First-principles data

Q: What does optB88-vdW//rev-vdW-DF2 give for PtO(CH2CHCH2) adsorbed on the Pt(111) surface (remark: the same calculation in rev-vdW-DF2 missed its lab check)?
A: The formation energy (against Pt(s), CH4(g), H2O(g) and H2(g)) is 3.96 eV.

Task: estimate the optB88-vdW on rev-vdW-DF2 geometries result for an ordered monolayer of the phosphonic acid C8H19O3P (R-PO(OH)2 → RPO3H* + ½ H2, R = octyl) on bare Rh(111) (4.6 molecules per nm², 2 per cell) (remark: this kind of calculation missed its lab check; such changes were mostly too negative; noisy by about 0.05 eV).
Answer: change in work function on coating -1.52 eV

Q: What does TASK on r2SCAN geometries give for ZnSe (F-43m) with Br on 3.12% of the Se sites (6.9×10²⁰ cm⁻³) (periodic array of neutral dopants, at the undoped r2SCAN lattice, no spin-orbit coupling) (remark: not checked against measurements)?
A: The number of free electrons per dopant is 1.

Q: What does LAK on r2SCAN geometries give for an O atom (bonded to 2 Ga and 1 Zn at 1.84 to 1.94 Å) in a-GaZnO (Ga:Zn = 1:5) (defect-free quenched configuration #7) (remark: such values missed their lab check; a learned potential made the glass)?
A: The quadrupole coupling C_Q of ¹⁷O is 5.05 MHz.

Q: What does DD-PBE0 on HSE06 geometries give for a substitutional Sb atom complexed with a substitutional Pt atom (SbSi–PtSi) in diamond cubic elemental silicon (charge 0, spin 1/2, about Cs symmetry, nucleus: Si with 4 Si at 2.35 to 2.37 Å, 3.85 Å from the atom with the most spin, mean of 2 alike) (remark: the isotropic part lacks core polarization)?
A: The isotropic ²⁹Si hyperfine coupling a is -35.9 MHz and the axial ²⁹Si hyperfine coupling b (A∥ = a + 2b) is -4.68 MHz.

Task: estimate the rev-vdW-DF2 result for an ordered monolayer of the carboxylic acid C12H24O2 (R-COOH → RCOO* + H*, R = undecyl, H* on a surface anion) on clean rutile SnO2 (110) surface (4.66 molecules/nm², 2 per cell) (remark: sensitive to the slab's thickness; not every molecule is bonded to the surface; protons moved, so the layer isn't quite the equation's product).
Answer: number of gauche bonds in the tails 0 per cell, mean number of bonds to the surface 1 per molecule and mean bond length from the molecule's O to the surface's Sn 2.17 Å

Task: estimate the HSE06 result for a Ti-on-Al substitution complexed with a Hf-on-Al substitution (TiAl–HfAl) in wurtzite aluminium nitride [P63mc] (spin-1/2 center with charge +1, near-Cs symmetry).
Answer: net spin on all the Al atoms 0.05 electrons, net spin on all the Hf atoms 0.03 electrons, net spin on all the N atoms 0.10 electrons and net spin on all the Ti atoms 0.82 electrons

Task: estimate the LAK on r2SCAN geometries result for a Ga atom (bonded to 6 O at 1.92 to 2.05 Å) in a-InGaO (In:Ga = 3:1) (defect-free quenched configuration #6) (remark: such values missed their lab check; a learned potential made the glass).
Answer: quadrupole coupling C_Q of ⁷¹Ga 12.4 MHz

Q: What does r²SCAN give for V at the Σ19 (116)[1-10] symmetric tilt grain boundary in bcc Mo (substituting on the most open Mo site, one solute atom per 0.61 nm²) (remark: this method missed its lab check)?
A: The segregation energy from a substitutional site in bulk Mo (negative if bound) is 0.40 eV.

Task: estimate the RPBE//rev-vdW-DF2 result for Si3H8 on NbSi2(10-12) with Si termination and an Br precoverage of 6.5 per nm² (simulation cell of 1.53 nm² in the surface plane) (remark: the same calculation in rev-vdW-DF2 missed its lab check on clean surfaces; the surface itself rearranges; an adsorbed state may be short-lived; it may split as it lands; it binds differently on the clean surface).
Answer: change in adsorption energy from the clean surface (positive if weaker) 0.46 eV

Q: What does PBEsol on HSE06 geometries give for Si on C's site next to Ti on Si's site in 4H-SiC [P63mc] (4H polytype, charge -1, spin 1/2, on the quasi-cubic site of C and the quasi-cubic site of Si, about Cs symmetry, nucleus: Si with 4 C at 1.84 to 1.89 Å, 3.16 Å from the atom with the most spin, mean of 2 alike)?
A: The net spin on the atom (in its Voronoi cell) is 0.007 electrons.

Task: estimate the unimolecular rate theory on r2SCAN-D4//PBE0-D3(BJ) result for gaseous CH3C(CH3)NCHCH2 (p = 10 Pa, p(N2) = 100 Pa) (remark: the same calculation in ωB97M-V missed its lab check on main-group rates; faster routes may be missing).
Answer: log10 of an upper bound on the total one-step unimolecular decomposition rate in s⁻¹ (100 °C) -28.4, log10 of an upper bound on the total one-step unimolecular decomposition rate in s⁻¹ (200 °C) -18.2, log10 of an upper bound on the total one-step unimolecular decomposition rate in s⁻¹ (300 °C) -11.6, log10 of an upper bound on the total one-step unimolecular decomposition rate in s⁻¹ (400 °C) -7.0 and temperature at which an upper bound on the total one-step unimolecular decomposition rate reaches 0.01 s⁻¹ 555 °C

Q: What does r²SCAN give for a Ni-on-Hf substitution (NiHf) in m-hafnium(IV) oxide (charge state -2, 2 unpaired electrons)?
A: The distance from Ni to O (the nearest O) is 1.96 Å, the stretching force constant between Ni and O (the nearest O) is 5.9 eV/Å², the distance from Ni to O (the 2nd nearest O) is 2.04 Å, the stretching force constant between Ni and O (the 2nd nearest O) is 3.5 eV/Å², the distance from Ni to O (the 3rd nearest O) is 2.08 Å and the stretching force constant between Ni and O (the 3rd nearest O) is 1.4 eV/Å².

Task: estimate the harmonic transition-state theory on RPBE//rev-vdW-DF2 result for the reaction SiHCl3* → SiHCl2* + Cl* on Si-terminated CoSi2(111) precovered with 3.4 (EtCp) per nm² (simulation cell of 1.49 nm² in the surface plane) (remark: the layer has a lower arrangement that the search missed; the barrier may be too high, as the path starts above the reactants' lowest state; the barrier may be too low, as DFT didn't follow the whole path; the reactant is unbound in this method, so this means little).
Answer: log10 of the forward rate constant in s⁻¹ (200 °C) -7.0, log10 of the forward rate constant in s⁻¹ (300 °C) -3.5 and log10 of the forward rate constant in s⁻¹ (400 °C) -1.1

Task: estimate the HSE06 on r2SCAN geometries result for a Zn atom (bonded to 3 O and 1 H; to 4 O without the defect; 1.67 Å from the defect) at an O vacancy holding one H (charge -1; as H on metal; the missing O was bonded to 2 In and 2 Zn; nearest metals Zn at 2.1 Å, Zn at 2.2 Å, In at 2.5 Å, In at 2.5 Å and In at 3.2 Å) in a-InZnO (In:Zn = 2:1) (remark: such values missed their lab check; a learned potential made the glass; the structure isn't a minimum in HSE06; it may ionize in a larger cell; metals trap two of the electrons, and in HSE06 such forms are almost never as stable as charge +1; includes a lasting rearrangement of the glass).
Answer: quadrupole coupling C_Q of ⁶⁷Zn -16.3 MHz

Q: What does HSE06 give for O-deficient site (V_O) with added F close to the a-HfO2/a-InGaZnO4 interface (2.0 Å into the a-InGaZnO4 from interface 2) (remark: one site in one model; a nearby site is lower; a lower state of another sort isn't counted; a lower structure may be missing; not checked against measurements)?
A: The binding energy (positive if bound) relative to interstitial F 5.0 Å into the amorphous InGaZnO4 (Fermi level at the VBM of amorphous InGaZnO4) is 1.26 eV, the binding energy (positive if bound) relative to interstitial F 5.0 Å into the amorphous InGaZnO4 (Fermi level at mid-gap of amorphous InGaZnO4) is 1.26 eV and the binding energy (positive if bound) relative to interstitial F 5.0 Å into the amorphous InGaZnO4 (Fermi level at the CBM of amorphous InGaZnO4) is 1.26 eV.

Q: What does DD-PBE0 give for F on O's site in amorphous In-Ga-Zn oxide (In:Ga:Zn = 1:2:1) (remark: a learned potential made the glass; not checked against measurements; a lower hop is often missed; one hop doesn't show how mobile it is)?
A: The standard deviation over sites of the lowest single-hop barrier (charge +1, F moves to another place) is 0.40 eV.

Task: estimate the PBEsol on r2SCAN geometries result for the recoil ejection of GeBr from the surface of initially bare Ge(100), with buckled dimers (p(2×2)), then modified (added HBr: 0.8 per nm²) (kick along the outward normal to the group GeBr as a whole, which has 3 Ge-Ge bonds to the surface and whose Ge lies 2.23 Å below the highest atom, 1.28 nm² cell at 0 K) (remark: the same calculation in r2SCAN missed its lab check on differences between elements' cohesive energies).
Answer: frozen-atom removal energy (to take neutral GeBr far away with every atom frozen) 4.89 eV

Q: What does BEEF-vdW + harmonic transition-state theory on rescaled rev-vdW-DF2 geometries and vibrations give for sulfur in-diffusion at the ferromagnetic nickel(100) surface (S coverage 1.8 nm⁻², inward, lowest-energy surface site → lowest-energy site at 2.15–4.3 Å depth) (remark: not checked against measurements; rough, as the saddle is mainly a motion of other atoms; the saddle leads to a state with a displaced host atom)?
A: The log10 of the rate constant in s⁻¹ (200 °C) is -29.8, the log10 of the rate constant in s⁻¹ (300 °C) is -22.4 and the log10 of the rate constant in s⁻¹ (400 °C) is -17.2.

Q: What does HISS give for O_i near the a-HfO2/a-InGaZn4O7 interface (2.4 Å deep in a-HfO2 from interface 1, 3 Hf + 1 O bonded in charge state +2, 4 Hf bonded in charge state -2, E_F = VBM of amorphous InGaZn4O7, O2-molecule chemical potential) (remark: one site in one model; the defect moves or rebonds away from this site; not checked against measurements)?
A: The formation energy (charge +2) is -2.87 eV and the formation energy (charge 0) is 0.50 eV.

Task: estimate the rev-vdW-DF2 result for a parallel bilayer of CdI2-type ZnBr2 on GaSe sliding from AbbA BcA to AbbA CaB stacking (site order bottom to top, uppercase = anion, coherently strained layers) (remark: not checked against measurements).
Answer: lattice constant 3.768 Å, change in the electrostatic potential step (vacuum above minus below) 31.5 mV and switchable 2D polarization (half the magnitude of the change in the vertical dipole per area) 0.140 pC/m

Task: estimate the TASK result for a near-interface V_Ge at SiO2/relaxed Si0.25Ge0.75(001) (z = 2.1 Å into Si0.25Ge0.75, with z = 0 at interface 2, site surrounded by 2 Ge and 2 Si nearest neighbours) (remark: one site in one model; the carrier is trapped on other atoms nearby; not converged with the cell's size; the same calculation in HSE06 missed its lab check).
Answer: transition level above valence band of Si0.25Ge0.75 (0/-1) 0.00 eV and transition level above valence band of Si0.25Ge0.75 (-1/-2) 0.51 eV

Q: What does TASK give for an N vacancy near the Si3N4/GaN interface, polar faces of GaN (N-face (000-1) GaN/a-Si3N4 interface 2, site 2.2 Å into the Si3N4, bonded to 3 Si) (remark: one site in one model; shallow levels aren't counted; a nearby site is lower; a lower state of another sort isn't counted; its rebonding leaves an atom further out short of a bond)?
A: The stable charge with the Fermi level at the VBM of GaN is 3 e and the stable charge with the Fermi level at the CBM of GaN is 1 e.

Q: What does HSE06 on r2SCAN geometries give for an Fe atom inserted into amorphous InGaZnO4 (charge state +3, averaged over cells) (remark: not checked against measurements; a learned potential made the glass)?
A: The barrier to migrate 10 Å from its lowest site is 2.64 eV.